DFT results

We ran DFT-PBEsol on a neutral La vacancy (16-fold site) in La5Ru3Al2 in I213 (40-atom cell, from the pure elements) and found that its ΔEf is 2.96 eV.